Simulation summary

AbA-BcB-CaC-AbA stacked 4-layer WS2, stacking listed bottom to top, anions in uppercase, under an out-of-plane electric field D/ε0, positive pointing up, fixed atomic positions, step = top minus bottom vacuum potential, excluding the drop of the applied field itself
functional: r²SCAN+rVV10
remark: not checked against measurements
electrostatic potential step at 2 V/nm: 3920.3 mV

MoSe2 multilayer with 3 layers ordered AbA, CaC, AbA from bottom to top, stacking listed bottom to top, anions in uppercase, under an out-of-plane electric field D/ε0, positive pointing up, fixed atomic positions, step = top minus bottom vacuum potential, excluding the drop of the applied field itself
functional: rev-vdW-DF2
remark: not checked against measurements
electrostatic potential step at 2 V/nm: 3419.9 mV

vertical heterojunction of single-layer WS2 over single-layer MoS2 in parallel AbA CaC stacking, sites lettered from the bottom, anions in capitals, strained to a common lattice, in an applied vertical field D/ε0, positive upward, atoms held fixed, steps are vacuum above minus below, without the applied field's own drop
functional: LDA
remark: not checked against measurements
electrostatic potential step at 2 V/nm: 2193.7 mV

an antiparallel bilayer of SnS2 in AbC AcB stacking, sites lettered from the bottom, anions in capitals, in an applied vertical field D/ε0, positive upward, atoms held fixed, steps are vacuum above minus below, without the applied field's own drop
functional: LDA
remark: not checked against measurements
electrostatic potential step at 2 V/nm: 1980.4 mV

WSi2N4/WSi2N4 bilayer at 0° twist in AbBcBbA BcCaCcB registry, stacking listed bottom to top, anions in uppercase, under an out-of-plane electric field D/ε0, positive pointing up, fixed atomic positions, step = top minus bottom vacuum potential, excluding the drop of the applied field itself
functional: rev-vdW-DF2
remark: not checked against measurements
electrostatic potential step at 2 V/nm: 3259.7 mV

antiparallel-stacked HfS2 bilayer in the AbC AcB configuration, stacking listed bottom to top, anions in uppercase, under an out-of-plane electric field D/ε0, positive pointing up, fixed atomic positions, step = top minus bottom vacuum potential, excluding the drop of the applied field itself
functional: LDA
remark: not checked against measurements
electrostatic potential step at 2 V/nm: 1978.1 mV

a parallel bilayer of MoS2 in AbA BcB stacking, sites lettered from the bottom, anions in capitals, in an applied vertical field D/ε0, positive upward, atoms held fixed, steps are vacuum above minus below, without the applied field's own drop
functional: LDA
remark: not checked against measurements
electrostatic potential step at 2 V/nm: 1988.2 mV

antiparallel-stacked PtSe2 bilayer in the AbC AcB configuration, stacking listed bottom to top, anions in uppercase, under an out-of-plane electric field D/ε0, positive pointing up, fixed atomic positions, step = top minus bottom vacuum potential, excluding the drop of the applied field itself
functional: r²SCAN+rVV10
remark: not checked against measurements
electrostatic potential step at 2 V/nm: 2083.4 mV

3-layer stack of BN in Ab Bc Ca stacking, stacking listed bottom to top, anions in uppercase, under an out-of-plane electric field D/ε0, positive pointing up, fixed atomic positions, step = top minus bottom vacuum potential, excluding the drop of the applied field itself
functional: rev-vdW-DF2
remark: not checked against measurements
electrostatic potential step at 2 V/nm: 1531.1 mV